monoclinic In31RhS32Te16 (space group Cm) was studied in r2SCANh, where its calculated band gap equals 1.4 eV.
Within r2SCAN+rVV10, monoclinic Se4Ta2Ti (space group C2/m) is found to have a shear modulus of 57 GPa and a Young's modulus of 143 GPa.
Within r²SCAN, the (121) surface of LuCoO3 perovskite (space group Pnma) (no spin) is found to have a surface energy of 1.8 J/m².
Within r2SCAN+rVV10, rhombohedral GeIn2Te (space group R-3m) is found to have a volume of 26 Å³ per atom.
Within r²SCAN, hexagonal MnPd5 (space group P-62m) is found to have a shear modulus of 52 GPa and a Young's modulus of 142 GPa.
The (011) surface plane of orthorhombic Au4KSn6 (space group Fddd) was studied in RPBE (remark: relaxed again to a volume 8% larger than its try's), where its adsorption energy of H by RPBE equals 0.332 eV, its adsorption energy of CO by RPBE equals -0.13 eV and its adsorption energy of H less that of CO by RPBE equals 0.46 eV.
Within r2SCAN+U, Ne at an interstitial site in monoclinic MnNa2O8SrV2 (space group P21/c) is found to have a binding energy of one added Ne atom of -1.08 eV, a volume that one added Ne atom takes up of 9.9 Å³ and a change of the cell's net moment with one Ne atom added of 0.00 μB.
tetragonal AsNbO5 (space group P4/n) was studied in r2SCAN+rVV10, where its energy of formation equals -2.2 eV per atom.
Within PBEsol, orthorhombic CuSi (space group Immm) is found to have a volume of 14 Å³ per atom.
The (001) surface plane of monoclinic Te3Tl2Zr (space group P21/m) was studied in r²SCAN, where its surface energy equals 0.1 J/m².
monoclinic Hf3La2O9 (space group C2/m) was studied in HSE06, where its calculated least direct gap equals 5.21 eV and its calculated band gap with spin-orbit coupling equals 5.16 eV.
Within HSE06, Ba5Ti2N6 (space group P-1) is found to have an energy of formation of -1.1 eV per atom.